First-principles data

According to r2SCAN, Lu4Mn4B13C3 (Pm, no. 6) has a modulus of rigidity (G) of 192 GPa and an elastic modulus (E) of 443 GPa. At the r2SCAN level, Sc6Ge2CSe3 (C2/m, no. 12) shows a density of 4.71 g/cc, an energy relative to competing phases of 57 meV per atom, an atomisation energy per atom of 5.28 eV/atom and a DOS at the Fermi level of 0.13 per eV per atom. According to r2SCAN, Ru3Si (P4/mmm, no. 123) has a density of 10.59 g/cc, an energy relative to competing phases of 77 meV per atom, an atomisation energy per atom of 6.13 eV/atom and a DOS at the Fermi level of 0.61 per eV per atom. At the r2SCAN level, BiRh2Te3 (Pm, no. 6) shows a compression modulus of 100 GPa.